a freestanding (110)-oriented film of rocksalt MgO (Fm-3m, 10 cation layers thick) ((2×2) cell, 3 H2O(ads)/50 Å² on each side) was studied in r2SCAN+rVV10 (remark: the same calculation in HSE06 missed its lab check; sensitive to the arrangement of H; the k-mesh can miss a band edge), where its ionization energy from the bulk VBM at the surface with the higher vacuum level equals 5.82 eV and its ionisation potential from the bulk valence band maximum at the lower-vacuum-level face equals 5.68 eV.
Within one-shot HSE06 on r2SCAN+rVV10 orbitals and geometries, a t-ZrO2 (110) slab in vacuum (P42/nmc, 6 cation layers) (Miller indices referred to a 3.6 × 3.6 × 5.2 Å cell, 2 HF adsorbed per 26 Å² surface cell on each side) (remark: not checked against measurements; sensitive to the arrangement of H; the k-mesh can miss a band edge) is found to have an ionisation energy (mean of both faces) of 8.27 eV, an electron affinity χ (two-surface average) of 2.30 eV and a calculated electronic band gap (counting any surface states) of 5.98 eV.
Within one-shot HSE06 on r2SCAN+rVV10 orbitals and geometries, a free-standing (10-10) film of 6 cation layers cut from wurtzite (P63mc) GaN (2×1 cell, with 3 H2O taken up on each face per 33 Å² cell) (remark: not checked against measurements; some molecules are loosely bound and turn easily; sensitive to the arrangement of H; the k-mesh can miss a band edge) is found to have an ionisation energy (mean of both faces) of 6.96 eV, an electron affinity χ (two-surface average) of 3.49 eV and a calculated electronic band gap (counting any surface states) of 3.47 eV.
a slab model of the orthorhombic Pca21 HfO2 (001) surface (free-standing, 6 cation layers) (polar c axis, 1 O replaced by N on the positive surface and 1 by F on the negative surface per 26 Å² cell) was studied in r2SCAN+rVV10 (remark: not checked against measurements; the k-mesh can miss a band edge), where its ionization potential of the positively poled surface equals 7.04 eV, its ionization energy of the negative polar surface equals 7.37 eV, its EA (positive polar face) equals 3.25 eV, its electron affinity χ of the negatively poled surface equals 3.58 eV and its calculated electronic band gap (counting any surface states) equals 3.79 eV.
Within HSE06 on r2SCAN+rVV10 geometries, an unsupported (112) thin film of I41/amd anatase TiO2 with a thickness of 6 metal-atom layers (3 H2O adsorbed on each surface per 29 Å² cell) (remark: not checked against measurements; some molecules are loosely bound and turn easily; sensitive to the arrangement of H; the k-mesh can miss a band edge) is found to have an ionisation energy (mean of both faces) of 7.83 eV, an electron affinity χ (two-surface average) of 3.99 eV and a calculated electronic band gap (counting any surface states) of 3.84 eV.
a t-Hf0.5Zr0.5O2 (112) slab in vacuum (P42/nmc, 8 cation layers) (Miller indices referred to a 3.6 × 3.6 × 5.2 Å cell, alternating Hf and Zr planes, 1 O each replaced by 2 F per surface per 37 Å² cell) was studied in HSE06 on r2SCAN+rVV10 geometries (remark: not checked against measurements; the film left that phase as it relaxed, and what it became depends on the search; the k-mesh can miss a band edge), where its ionisation energy (mean of both faces) equals 8.98 eV, its electron affinity χ (two-surface average) equals 3.38 eV and its calculated electronic band gap (counting any surface states) equals 5.60 eV.
Within HSE06 on r2SCAN+rVV10 geometries, a theta-Al2O3 (-201) slab model (space group C2/m, 2 cation layers, no substrate) (clean slab, indexed to a 11.8 × 2.9 × 5.6 Å bulk cell) (remark: not checked against measurements; the film left that phase as it relaxed, and what it became depends on the search; the k-mesh can miss a band edge) is found to have an IE (higher-E_vac face) of 9.35 eV, an ionisation potential referenced to the lower of the two faces' vacuum levels of 7.67 eV, an electron affinity of the surface with the higher vacuum level of 3.89 eV, an electron affinity of the surface with the lower vacuum level of 2.20 eV and a calculated electronic band gap (counting any surface states) of 5.47 eV.
a free-standing (101) film of 6 cation layers cut from tetragonal (P42/nmc) Hf0.5Zr0.5O2 (indexed on a 3.6 × 3.6 × 5.2 Å cell, Hf and Zr in alternate planes, bare, doped with 1 Ti for Hf per 45 Å² cell, dopants in the middle layers) was studied in one-shot HSE06 on r2SCAN+rVV10 orbitals and geometries (remark: not checked against measurements; the k-mesh can miss a band edge), where its ionisation energy (mean of both faces) equals 7.89 eV, its electron affinity χ (two-surface average) equals 2.66 eV and its calculated electronic band gap (counting any surface states) equals 5.23 eV.
a freestanding (100)-oriented film of rocksalt ZnO (Fm-3m, 5 cation layers thick) (no adsorbates) was studied in one-shot HSE06 on r2SCAN+rVV10 orbitals and geometries (remark: not checked against measurements; the k-mesh can miss a band edge), where its ionisation energy (mean of both faces) equals 6.19 eV, its electron affinity χ (two-surface average) equals 3.66 eV and its calculated electronic band gap (counting any surface states) equals 2.53 eV.
a free-standing (100) film of 6 cation layers cut from polar orthorhombic (Pca21) ZrO2 (polar axis c, 1×2 cell, bare, doped with 2 Gd for Zr and 1 O vacancy per 51 Å² cell, dopants in the outermost cation layer) was studied in r2SCAN+rVV10 (remark: not checked against measurements; the doped film is only metastable; the k-mesh can miss a band edge; 4f levels left out), where its E_vac − E_VBM at the surface closest to the dopants equals 6.81 eV, its IP (far surface) equals 7.58 eV, its electron affinity of the surface near the dopants equals 2.79 eV, its electron affinity (EA) at the face farther from the dopants equals 3.56 eV and its calculated electronic band gap (counting any surface states) equals 4.02 eV.
an unsupported 6-cation-layer Hf0.5Zr0.5O2 (-111) slab cleaved from the monoclinic P21/c phase (Hf and Zr in alternate planes, bare, doped with 2 Gd for Hf and 1 O vacancy per 44 Å² cell, dopants in the second cation layer) was studied in one-shot HSE06 on r2SCAN+rVV10 orbitals and geometries (remark: not checked against measurements; includes a move of the O vacancy to the surface; the k-mesh can miss a band edge; 4f levels left out), where its E_vac − E_VBM at the surface closest to the dopants equals 7.22 eV, its IP (far surface) equals 7.56 eV, its electron affinity of the surface near the dopants equals 1.94 eV, its electron affinity (EA) at the face farther from the dopants equals 2.29 eV and its calculated electronic band gap (counting any surface states) equals 5.27 eV.
Within r2SCAN+rVV10, free-standing wz-AlN(11-20) (bulk space group P6_3mc, thickness of 10 cation layers) (no adsorbates) (remark: not checked against measurements; the k-mesh can miss a band edge) is found to have an ionisation energy (mean of both faces) of 6.11 eV, an electron affinity χ (two-surface average) of 2.39 eV and a calculated electronic band gap (counting any surface states) of 3.72 eV.